C (Fd-3m), N in an interstitial position, net spin 0 μB at charge +1 and 1 μB at charge 0 | HSE | (0/+1) thermodynamic transition level above the valence band edge: 0.73 eV | (0/+1) thermodynamic transition level below the conduction band edge: 4.56 eV
α-cristobalite SiO2(101) with 4.9 Cl per nm², surface Si atom (bonded to 3 O, and to C of the adsorbate; 2.3 Å below the adsorbate-free surface's top heavy atom) beside reacted AlMe2Cl (split into CH3AlCl2 (with Cl from the slab, on Cl) and CH3 (on Si)), coverage 0.61 per nm² | PBEsol ΔSCF on r²SCAN+rVV10 geometries (remark: its lab check passed, but had no case like this; other products may be lower) | Si 2p3/2 core-level binding energy (CLBE, from the surface's pre-adsorption vacuum level, aligned to one measured peak): 108.00 eV | XPS chemical shift of Si 2p3/2 from the substrate component: -0.78 eV
hexagonal La2O3, F substituting for O adjacent to Hf substituting for La, in its lowest form at each charge | r²SCAN (remark: not checked against measurements) | charge-state -1 relaxation volume, Fermi level pinned to the valence band edge: 0.2 Å3 | relaxation volume at charge -1, Fermi level at the bottom of the conduction band: -0.1 Å3
CCHCHCO on Ir(100) | rev-vdW-DF2 (remark: this method missed its lab check) | formation energy w.r.t. CH4(g) + H2O(g) + H2(g): 3.80 eV
wz-AlN with Si and compensating vacancies on 6.25% and 2.08% of the cation lattice sites, respectively, (0001) film at +1% biaxial strain, one quasi-random Al44Si3N48 cell, lowest unconstrained path found for polarization reversal in 48 formula units | r²SCAN+rVV10 (remark: not checked against measurements) | ΔEsw (switching barrier): 67.0 meV per formula unit
N dangling bond (backed by two Si) with O in place of the N near the interface of nitrided SiO2 on Si(110), 0.2 Å into the Si from interface 2 | HSE (remark: one site in one model; shallow levels aren't counted) | single stable charge state over the full range of EF in the Si gap: 0.00 e
3C-SiC (F-43m), B substituting for Si adjacent to P substituting for Si, 3C polytype, charge 0, Cs symmetry, local vibrational mode: the 3rd highest of 4, in a phonon gap | RPBE at r²SCAN's lattice (remark: its lab check passed, but had no case like this) | harmonic vibrational frequency: 711 cm⁻¹
the reaction CH3OH* → CH2OH* + H* on Rh(111) precovered with 1.9 (Cp) per nm², 1.57 nm² cell | rev-vdW-DF2 (remark: not checked against measurements) | energy change of the surface reaction, each species adsorbed on its own: -0.10 eV
tetragonal GeO2, Tc substituting for Ge, charge +2, spin 1/2, about D2h symmetry, nucleus: Tc with 6 O at 1.88 Å, part of the defect and with the most spin | PBEsol on HSE06 geometries (remark: transition-metal guests' couplings missed their lab check; the orbital term is left out, and may be large) | ⁹⁹Tc Fermi contact coupling: -122 MHz | ⁹⁹Tc dipolar hyperfine constant b (A∥ = a + 2b): -124 MHz
Si0.5Ge0.5(100) with every Si–Ge dimer saturated by OH (on Si) and H (on Ge), adjacent dimers in a row oppositely oriented, surface O atom (bonded to Si, and to W of the adsorbate; 0.1 Å below the adsorbate-free surface's top heavy atom) beside the adsorbed product of the step O-H* + WF6 → O-WF5* + HF, coverage 0.82 per nm² | PBEsol ΔSCF on r²SCAN+rVV10 geometries (remark: its lab check passed, but had no case like this; one random arrangement of the alloy; the product may have lower forms; less sure, as electrons probably drifted into a level that the hole pulls down) | O 1s core-level binding energy (CLBE, from the surface's pre-adsorption vacuum level, aligned to one measured peak): 536.45 eV
cleavage of adsorbed RhCl(CO) to adsorbed RhCl plus adsorbed CO on Si-terminated MnP-type RhSi(011) (b < a < c) precovered to 15.2 Si per nm², 1.58 nm² cell | rev-vdW-DF2 (remark: this method missed its lab check on clean surfaces' barriers; the barrier may be too high, as the path starts above the reactants' lowest state; the clean surface was searched harder than the layer; the clean surface's value is doubtful) | TS energy shift, covered minus clean surface, gas-referenced: -0.24 eV
PtAl (P213), free-standing 0.73 nm thick (100) film, 6 atomic layers, both faces Al/Pt-terminated and cut 0.92 Å above the next Al/Pt layer, with 4.2 F atoms/nm² adsorbed in an ordered layer on the top face, 300 K, current along the less conductive in-plane <100> axis, by projection on atomic spheres | r²SCAN | fraction of the ballistic conductance carried by the adsorbed F atoms: 1.3 % | proportion of the total ballistic conductance G_bal on the Al and Pt atoms of plane 1 from the top: 17.3 % | proportion of the total ballistic conductance G_bal on the Al and Pt atoms of plane 2 from the top: 18.8 % | proportion of the total ballistic conductance G_bal on the Al and Pt atoms of plane 3 from the top: 15.7 % | proportion of the total ballistic conductance G_bal on the Al and Pt atoms of plane 4 from the top: 14.1 % | proportion of the total ballistic conductance G_bal on the Al and Pt atoms of plane 5 from the top: 17.9 %
reaction Ru(cymene)(chd)* → Ru(chd)* + cymene* on Ru(10-15) precovered with 0.6 cymene per nm², 1.69 nm² cell, chd: 1,3-cyclohexadiene, cymene: p-cymene | r²SCAN+rVV10//rev-vdW-DF2 (remark: the same calculation in rev-vdW-DF2 missed its lab check on clean surfaces' barriers; an adsorbate's ring lies on the surface, and has nearly left its metal; it may split as it lands; the barrier may be far too high, as the path may not begin at the reactant's lowest pose; the search may have missed a lower arrangement of the layer) | activation energy from the adsorbed reactant: 0.81 eV
amorphous In-Ga-Zn-O (In:Ga:Zn = 1:2:1), In atom (bonded to 6 O; 2.70 Å from the defect) at interstitial H (charge +1; as a hydroxyl; nearest metals Ga at 2.3 Å, Ga at 2.6 Å, In at 2.7 Å, Ga at 2.8 Å and In at 3.0 Å) | LAK on r²SCAN geometries (remark: such values missed their lab check, which had only other elements; a learned potential made the glass) | nuclear quadrupole interaction constant C_Q(¹¹⁵In): 216 MHz
P42/nmc tetragonal ZrO2, Sr on 6.25% of cation sites, compensating O vacancies on 3.12% of O sites, clamped to the polar phase's (001) plane at 0% biaxial strain, in its own lowest orientation, one quasi-random Zr30Sr2O62 cell | LDA (remark: the same calculation in r2SCAN+rVV10 missed its lab check; the tetragonal cell is distorted, and is tetragonal only on average) | energy relative to the polar orthorhombic Pca2_1 film: -13.9 meV per formula unit
HfO2 (Pca2_1), Al substituting for Hf, net spin 1 μB at charge 0 and 0 μB at charge -1 | DD-r²SCAN (remark: the same atoms are lower as another defect; the carrier changes its orbital on the way; such barriers missed their lab check, and real ones can be far lower) | Eb (Marcus), hole capture, q = -1: 0.00 eV
RuO2 (P4_2/mnm), N in an interstitial position, N takes a site of O and pushes that atom out, under 1 bar of N2, if no compound forms | r²SCAN+rVV10 on rescaled r²SCAN geometries (remark: not checked against measurements; run without spin, though r2SCAN would give the crystal moments) | log₁₀ solubility of N (N/host atomic ratio) at 100 °C: -55.5 | log₁₀ solubility of N (N/host atomic ratio) at 400 °C: -32.6 | log₁₀ solubility of N (N/host atomic ratio) at 800 °C: -21.9
amorphous In-Ga oxide (In:Ga = 3:1), O atom (bonded to 3 In; 2.40 Å from the defect) at interstitial H (charge -1; as a hydroxyl; nearest metals In at 2.5 Å, Ga at 2.7 Å, In at 2.8 Å, In at 2.8 Å and In at 3.1 Å) | HSE06 on r²SCAN geometries (remark: such values missed their lab check; a learned potential made the glass; metals trap two of the electrons, and in HSE06 such forms are almost never as stable as charge +1) | C_Q (e²qQ/h) of ¹⁷O: 3.94 MHz
cubic CdTe, Ga substituting for Cd | DD-RSH-CAM (remark: spin-orbit coupling matters here, and is left out; a lower state may be missing; a charge may not be stable; this method missed its lab check) | (−1/+1) thermodynamic transition level above the valence band edge: 1.95 eV | (−1/+1) thermodynamic transition level below the conduction band edge: 0.02 eV
Al(CH3)F(ads) → AlF(ads) + CH3(ads) on Al-terminated ZrAl3-type ZrAl3(110) | RPBE//rev-vdW-DF2 (remark: this method puts whole depositions too far uphill) | energy change of the surface reaction, each species adsorbed on its own: 0.49 eV
wurtzite AlN (P6_3mc), Y substituting for Al adjacent to a N vacancy, charge 0, spin 1/2, about Cs symmetry, nucleus: Al with 4 N at 1.88 to 1.93 Å, 4.78 Å from the atom with the most spin | HSE | ²⁷Al nuclear quadrupole coupling constant (NQCC): 3.95 MHz | asymmetry of the EFG tensor: 0.24 | Voronoi atomic spin population ρ: 0.007 electrons | s contribution to the site's PAW-sphere spin magnetisation: 0.001 electrons | atomic p spin population ρp (PAW sphere): 0.002 electrons | integrated d spin density inside the atomic PAW sphere: 0.001 electrons
In2O3 (amorphous), O atom (bonded to 4 In; 2.58 Å from the defect) at interstitial H (charge -1; as a hydroxyl; nearest metals In at 2.5 Å, In at 2.7 Å, In at 2.9 Å, In at 2.9 Å and In at 3.1 Å) | HSE06 on r²SCAN geometries (remark: such values missed their lab check; a learned potential made the glass; the structure isn't a minimum in HSE06; it may ionize in a larger cell; metals trap two of the electrons, and in HSE06 such forms are almost never as stable as charge +1) | C_Q (e²qQ/h) of ¹⁷O: 4.14 MHz
Co (Fm-3m), free-standing 0.47 nm diameter [111] nanowire, 10 atoms per repeat, 300 K, current along the wire | GGA-PBEsol (remark: not checked against measurements; partly reconstructed from the ideal cut; a lower magnetic state may have been missed) | ballistic conductance: 2.66 G₀ | G_ballistic/A: 1.19 ×10¹⁵ S/m² | ballistic conductance per unit area relative to bulk: 0.728 | electrical conductivity normalized to the bulk value for the same constant relaxation time: 0.950 | ratio of majority-spin to total ballistic conductance: 56 %
gas-phase silyl group transfer between BBr3 and Si2Cl6 producing BBr2SiCl3 and SiBrCl3 | r²SCAN-D4//ωB97X-D3(BJ) (remark: not checked against measurements) | enthalpy change of the reaction at 298 K: -8.3 kJ/mol